1. dissociation of adsorbed cyclo[C(CH2CH3)(SiH)CHCHCHCH] into adsorbed EtCp and SiH on the Si-terminated (111) surface of NiSi2: harmonic transition-state theory on rev-vdW-DF2 (remark: this method missed its lab check on barriers; no saddle, as the path falls straight to the products) log10 of the forward rate constant in s⁻¹ (200 °C) 8.7, log10 of the forward rate constant in s⁻¹ (300 °C) 9.6, log10 of the forward rate constant in s⁻¹ (400 °C) 10.3, log10 of the backward rate constant in s⁻¹ (300 °C, per site at unit coverages) 9.0
2. the reaction MoCp(CO)* → Mo(Cp)* + CO* on Mo(110): harmonic transition-state theory on r2SCAN+rVV10//rev-vdW-DF2 (remark: the same calculation in rev-vdW-DF2 missed its lab check on barriers; close to its periodic image, so may depend on the cell's size) log10 of the forward rate constant in s⁻¹ (200 °C) 0.8, log10 of the forward rate constant in s⁻¹ (300 °C) 3.2, log10 of the forward rate constant in s⁻¹ (400 °C) 4.9
3. SiHCH3* → CH3* + SiH* on Co(0001): harmonic transition-state theory on RPBE//rev-vdW-DF2 log10 of the forward rate constant in s⁻¹ (200 °C) -1.9, log10 of the forward rate constant in s⁻¹ (300 °C) 0.6, log10 of the forward rate constant in s⁻¹ (400 °C) 2.3, log10 of the backward rate constant in s⁻¹ (300 °C, per site at unit coverages) 7.9
4. dissociation of adsorbed CH3CH2CH2CH to adsorbed CH3CH2CH2C and H on Sc/Si-terminated ScSi(010) (unit cell with c < a < b): harmonic transition-state theory on RPBE//rev-vdW-DF2 (remark: the program warned about an electronic state) log10 of the forward rate constant in s⁻¹ (200 °C) 3.8, log10 of the forward rate constant in s⁻¹ (300 °C) 5.4, log10 of the forward rate constant in s⁻¹ (400 °C) 6.5, log10 of the backward rate constant in s⁻¹ (300 °C, per site at unit coverages) 3.1
5. elementary step SiHCl2* + * → SiCl2* + H* on Ir(111): harmonic transition-state theory on rev-vdW-DF2 (remark: this method missed its lab check on barriers; the saddle is mainly another motion than the bond's breaking) log10 of the forward rate constant in s⁻¹ (200 °C) 11.4, log10 of the forward rate constant in s⁻¹ (300 °C) 11.5, log10 of the forward rate constant in s⁻¹ (400 °C) 11.6, log10 of the backward rate constant in s⁻¹ (300 °C, per site at unit coverages) 3.3
6. *Ti(NH3)Cl2 → *Ti(NH2)Cl2 + *H on the N/Ti-terminated TiN(100) facet: harmonic transition-state theory on optB88-vdW//rev-vdW-DF2 (remark: the same calculation in rev-vdW-DF2 missed its lab check on barriers) log10 of the forward rate constant in s⁻¹ (200 °C) 5.8, log10 of the forward rate constant in s⁻¹ (300 °C) 6.8, log10 of the forward rate constant in s⁻¹ (400 °C) 7.6, log10 of the backward rate constant in s⁻¹ (300 °C, per site at unit coverages) 2.4
7. dissociation of adsorbed CH3CNHCH2 into adsorbed CH3CNCH2 and an adsorbed H atom on Ni-terminated δ-Ni2Si(100) (axes b < a < c): harmonic transition-state theory on RPBE//rev-vdW-DF2 log10 of the forward rate constant in s⁻¹ (200 °C) -0.3, log10 of the forward rate constant in s⁻¹ (300 °C) 2.0, log10 of the forward rate constant in s⁻¹ (400 °C) 3.7, log10 of the backward rate constant in s⁻¹ (300 °C, per site at unit coverages) 2.7
8. reaction Ta(N(CH3)2)4(NH3)* → Ta(N(CH3)2)4* + NH3* on N-terminated ε-TaN(10-11): harmonic transition-state theory on RPBE//rev-vdW-DF2 log10 of the forward rate constant in s⁻¹ (200 °C) 9.5, log10 of the forward rate constant in s⁻¹ (300 °C) 10.2, log10 of the forward rate constant in s⁻¹ (400 °C) 10.7, log10 of the backward rate constant in s⁻¹ (300 °C, per site at unit coverages) -7.1
9. reaction Ti(N(CH3)2)2Cl* → Ti(N(CH3)2)Cl* + N(CH3)2* on Al-terminated γ-TiAl(110): harmonic transition-state theory on r2SCAN+rVV10//rev-vdW-DF2 (remark: the same calculation in rev-vdW-DF2 missed its lab check on barriers; the energy of spin polarization is rev-vdW-DF2's; the slab's lower magnetic state isn't used) log10 of the forward rate constant in s⁻¹ (200 °C) 2.6, log10 of the forward rate constant in s⁻¹ (300 °C) 4.3, log10 of the forward rate constant in s⁻¹ (400 °C) 5.5, log10 of the backward rate constant in s⁻¹ (300 °C, per site at unit coverages) 6.4
10. splitting of chemisorbed SiHI3 into adsorbed SiI3 and a hydrogen adatom on Si-terminated CoSi2(111): harmonic transition-state theory on optB88-vdW//rev-vdW-DF2 (remark: the same calculation in rev-vdW-DF2 missed its lab check on barriers; the saddle is mainly another motion than the bond's breaking) log10 of the forward rate constant in s⁻¹ (200 °C) 9.3, log10 of the forward rate constant in s⁻¹ (300 °C) 9.9, log10 of the forward rate constant in s⁻¹ (400 °C) 10.4, log10 of the backward rate constant in s⁻¹ (300 °C, per site at unit coverages) 1.2, log10 of the reaction probability per collision from the gas (300 °C) -0.9
11. reaction cyclo[CCHCHCHCH]* → cyclo[CCCHCHCH]* + H* on Si-terminated C49-TiSi2(021) (axes a < c < b): harmonic transition-state theory on r2SCAN+rVV10//rev-vdW-DF2 (remark: the same calculation in rev-vdW-DF2 missed its lab check on barriers) log10 of the forward rate constant in s⁻¹ (200 °C) 11.0, log10 of the forward rate constant in s⁻¹ (300 °C) 11.4, log10 of the forward rate constant in s⁻¹ (400 °C) 11.7, log10 of the backward rate constant in s⁻¹ (300 °C, per site at unit coverages) 7.3
12. the reaction CHC* → CH* + C* on Si-terminated TaSi2(10-12): harmonic transition-state theory on RPBE//rev-vdW-DF2 log10 of the forward rate constant in s⁻¹ (200 °C) 1.2, log10 of the forward rate constant in s⁻¹ (300 °C) 3.4, log10 of the forward rate constant in s⁻¹ (400 °C) 4.9
13. the reaction CH3CH2OH* → CH3CH2O* + H* on Ni(111): harmonic transition-state theory on RPBE//rev-vdW-DF2 log10 of the forward rate constant in s⁻¹ (200 °C) 4.5, log10 of the forward rate constant in s⁻¹ (300 °C) 6.0, log10 of the forward rate constant in s⁻¹ (400 °C) 7.0, log10 of the backward rate constant in s⁻¹ (300 °C, per site at unit coverages) 3.0, log10 of the reaction probability per collision from the gas (300 °C) -11.4
14. reaction CHCHCHC* + O* → CCHCHC* + OH* on the Ru(10-11) surface: harmonic transition-state theory on optB88-vdW//rev-vdW-DF2 (remark: the same calculation in rev-vdW-DF2 missed its lab check on barriers) log10 of the forward rate constant in s⁻¹ (200 °C, per site at unit coverages) -1.2, log10 of the forward rate constant in s⁻¹ (300 °C, per site at unit coverages) 1.3, log10 of the forward rate constant in s⁻¹ (400 °C, per site at unit coverages) 3.1, log10 of the backward rate constant in s⁻¹ (300 °C, per site at unit coverages) 2.7
15. formation of cyclo[C(CH3)(Si)CHCHCHCH]* and I* from cyclo[C(CH3)(SiI)CHCHCHCH]* on the Si termination of PtSi(011) (lattice constants b < a < c): harmonic transition-state theory on RPBE//rev-vdW-DF2 (remark: the saddle has no imaginary mode on a rigid slab) log10 of the forward rate constant in s⁻¹ (200 °C) 12.4, log10 of the forward rate constant in s⁻¹ (300 °C) 12.4, log10 of the forward rate constant in s⁻¹ (400 °C) 12.4, log10 of the backward rate constant in s⁻¹ (300 °C, per site at unit coverages) 6.4
16. the reaction Ti(CH3CH(CH2)CH3)F3* + H* → TiF3* + CH3CH(CH3)CH3* on Al-terminated Al3Ti(110): harmonic transition-state theory on RPBE//rev-vdW-DF2 log10 of the forward rate constant in s⁻¹ (200 °C, per site at unit coverages) 8.8, log10 of the forward rate constant in s⁻¹ (300 °C, per site at unit coverages) 9.6, log10 of the forward rate constant in s⁻¹ (400 °C, per site at unit coverages) 10.2, log10 of the backward rate constant in s⁻¹ (300 °C, per site at unit coverages) 4.6
17. the reaction WCl* + H* → W* + HCl* on W(110): harmonic transition-state theory on optB88-vdW//rev-vdW-DF2 (remark: the same calculation in rev-vdW-DF2 missed its lab check on barriers; only an estimate, as no saddle converged) log10 of the forward rate constant in s⁻¹ (200 °C, per site at unit coverages) -11.3, log10 of the forward rate constant in s⁻¹ (300 °C, per site at unit coverages) -7.0, log10 of the forward rate constant in s⁻¹ (400 °C, per site at unit coverages) -3.9, log10 of the backward rate constant in s⁻¹ (300 °C, per site at unit coverages) 12.6
18. breakdown of CH3NCH already adsorbed on Al/Co-terminated CoAl(110) into CH3N* and CH*: harmonic transition-state theory on RPBE//rev-vdW-DF2 log10 of the forward rate constant in s⁻¹ (200 °C) 1.6, log10 of the forward rate constant in s⁻¹ (300 °C) 3.6, log10 of the forward rate constant in s⁻¹ (400 °C) 5.1, log10 of the backward rate constant in s⁻¹ (300 °C, per site at unit coverages) 1.8
19. MoO2(NH)Cl2_ads + H_ads → MoO2(NH)Cl_ads + HCl_ads on Mo2N(001) (β phase, Mo/N-terminated): harmonic transition-state theory on optB88-vdW//rev-vdW-DF2 (remark: the same calculation in rev-vdW-DF2 missed its lab check on barriers; only an estimate, as no saddle converged) log10 of the forward rate constant in s⁻¹ (200 °C, per site at unit coverages) -8.1, log10 of the forward rate constant in s⁻¹ (300 °C, per site at unit coverages) -4.3, log10 of the forward rate constant in s⁻¹ (400 °C, per site at unit coverages) -1.6
20. splitting of chemisorbed CH3NH into adsorbed CH3N and a hydrogen adatom on Si-terminated Mo5Si3(110): harmonic transition-state theory on RPBE//rev-vdW-DF2 log10 of the forward rate constant in s⁻¹ (200 °C) -0.1, log10 of the forward rate constant in s⁻¹ (300 °C) 2.2, log10 of the forward rate constant in s⁻¹ (400 °C) 3.9, log10 of the backward rate constant in s⁻¹ (300 °C, per site at unit coverages) -0.5
21. breakdown of CH3CH(CH3)NCCHNC(CH3)CH3 already adsorbed on Co/Si-terminated CoSi(100) into CH3CH(CH3)NCCHN* and CH3CCH3*: harmonic transition-state theory on rev-vdW-DF2 (remark: this method missed its lab check on barriers) log10 of the forward rate constant in s⁻¹ (200 °C) 0.8, log10 of the forward rate constant in s⁻¹ (300 °C) 3.1, log10 of the forward rate constant in s⁻¹ (400 °C) 4.8, log10 of the backward rate constant in s⁻¹ (300 °C, per site at unit coverages) 3.6, log10 of the reaction probability per collision from the gas (300 °C) 0.0
22. reaction TaCp(CO)4* → TaCp(CO)3* + CO* on Al-terminated Al3Ta(110) precovered with 17.2 Al per nm², slab area 1.86 × 10⁻¹⁴ cm² per cell: harmonic transition-state theory on r2SCAN+rVV10//rev-vdW-DF2 (remark: the same calculation in rev-vdW-DF2 missed its lab check on clean surfaces' barriers; may be too fast, as any rise to the separated fragments isn't counted) log10 of the forward rate constant in s⁻¹ (200 °C) 4.0, log10 of the forward rate constant in s⁻¹ (300 °C) 5.6, log10 of the forward rate constant in s⁻¹ (400 °C) 6.7, log10 of the reaction probability per collision from the gas (300 °C) -7.5
23. reaction Ni(iPr-amd)2* + H* → Ni(iPr-amd)* + HiPr-amd* on Al/Ni-terminated NiAl(110), HiPr-amd: N,N'-diisopropylacetamidine, iPr-amd: N,N'-diisopropylacetamidinate: harmonic transition-state theory on r2SCAN+rVV10//rev-vdW-DF2 (remark: the same calculation in rev-vdW-DF2 missed its lab check on barriers; the saddle is only one stage's, and another may be higher; DFT didn't follow the whole path) log10 of the forward rate constant in s⁻¹ (200 °C, per site at unit coverages) 6.1, log10 of the forward rate constant in s⁻¹ (300 °C, per site at unit coverages) 7.3, log10 of the forward rate constant in s⁻¹ (400 °C, per site at unit coverages) 8.1, log10 of the backward rate constant in s⁻¹ (300 °C, per site at unit coverages) -1.7
24. iodine transfer from adsorbed CH3I to the Si-terminated (10-11) surface of hexagonal MoSi2 to form adsorbed CH3: harmonic transition-state theory on r2SCAN+rVV10//rev-vdW-DF2 (remark: the same calculation in rev-vdW-DF2 missed its lab check on barriers) log10 of the forward rate constant in s⁻¹ (200 °C) 5.1, log10 of the forward rate constant in s⁻¹ (300 °C) 6.3, log10 of the forward rate constant in s⁻¹ (400 °C) 7.1, log10 of the reaction probability per collision from the gas (300 °C) -4.4
25. SiBr4* → SiBr3* + Br* on the Si-terminated tetragonal WSi2(112) surface: harmonic transition-state theory on RPBE//rev-vdW-DF2 (remark: the reactant is unbound in this method, so this means little) log10 of the forward rate constant in s⁻¹ (200 °C) 9.2, log10 of the forward rate constant in s⁻¹ (300 °C) 9.9, log10 of the forward rate constant in s⁻¹ (400 °C) 10.4
26. elementary step SiHI3* + * → SiHI2* + I* on Cu(111): harmonic transition-state theory on rev-vdW-DF2 (remark: this method missed its lab check on barriers; it probably has a faster way to split; a reactant or product has no intact minimum) log10 of the forward rate constant in s⁻¹ (200 °C) 12.8, log10 of the forward rate constant in s⁻¹ (300 °C) 12.8, log10 of the forward rate constant in s⁻¹ (400 °C) 12.8, log10 of the reaction probability per collision from the gas (300 °C) 0.0
27. dissociation of adsorbed CCN into C2* and N* on Al-terminated θ-CuAl2(001): harmonic transition-state theory on RPBE//rev-vdW-DF2 log10 of the forward rate constant in s⁻¹ (200 °C) -8.4, log10 of the forward rate constant in s⁻¹ (300 °C) -4.7, log10 of the forward rate constant in s⁻¹ (400 °C) -2.0, log10 of the backward rate constant in s⁻¹ (300 °C, per site at unit coverages) -3.8
28. the reaction CF2C(O)CC(CF3)O* → CC(CF3)O* + CF2CO* on Rh(211): harmonic transition-state theory on optB88-vdW//rev-vdW-DF2 (remark: the same calculation in rev-vdW-DF2 missed its lab check on barriers) log10 of the forward rate constant in s⁻¹ (200 °C) 3.0, log10 of the forward rate constant in s⁻¹ (300 °C) 4.8, log10 of the forward rate constant in s⁻¹ (400 °C) 6.1, log10 of the backward rate constant in s⁻¹ (300 °C, per site at unit coverages) -0.8
29. dissociation of adsorbed Al(CH3CH(CH2)CH3)2F into adsorbed Al(CH3CH(CH2)CH3)F and CH3CH(CH2)CH3 on Al/Rh-terminated RhAl(110): harmonic transition-state theory on RPBE//rev-vdW-DF2 log10 of the forward rate constant in s⁻¹ (200 °C) 10.2, log10 of the forward rate constant in s⁻¹ (300 °C) 10.7, log10 of the forward rate constant in s⁻¹ (400 °C) 11.0, log10 of the backward rate constant in s⁻¹ (300 °C, per site at unit coverages) 7.0, log10 of the reaction probability per collision from the gas (300 °C) -5.8
30. breakdown of NH2NH already adsorbed on Hf/N-terminated HfN(100) into NH2* and NH*: harmonic transition-state theory on r2SCAN+rVV10//rev-vdW-DF2 (remark: the same calculation in rev-vdW-DF2 missed its lab check on barriers; the program warned about an electronic state) log10 of the forward rate constant in s⁻¹ (200 °C) 6.6, log10 of the forward rate constant in s⁻¹ (300 °C) 7.8, log10 of the forward rate constant in s⁻¹ (400 °C) 8.7, log10 of the backward rate constant in s⁻¹ (300 °C, per site at unit coverages) -7.9
31. SiH3Cl* dissociation to SiH2Cl* and H* on NiSi(010) with mixed Ni/Si termination (indexed with b < a < c): harmonic transition-state theory on optB88-vdW//rev-vdW-DF2 (remark: the same calculation in rev-vdW-DF2 missed its lab check on barriers) log10 of the forward rate constant in s⁻¹ (200 °C) 12.2, log10 of the forward rate constant in s⁻¹ (300 °C) 12.4, log10 of the forward rate constant in s⁻¹ (400 °C) 12.6, log10 of the backward rate constant in s⁻¹ (300 °C, per site at unit coverages) 7.2, log10 of the reaction probability per collision from the gas (300 °C) 0.0
32. the reaction AlH(CH3)Cl* → AlHCl* + CH3* on Al/Ir-terminated IrAl(110): harmonic transition-state theory on RPBE//rev-vdW-DF2 (remark: a bond is so stretched that an adsorbate may be little more than its pieces) log10 of the forward rate constant in s⁻¹ (200 °C) 3.0, log10 of the forward rate constant in s⁻¹ (300 °C) 4.6, log10 of the forward rate constant in s⁻¹ (400 °C) 5.8, log10 of the backward rate constant in s⁻¹ (300 °C, per site at unit coverages) 4.7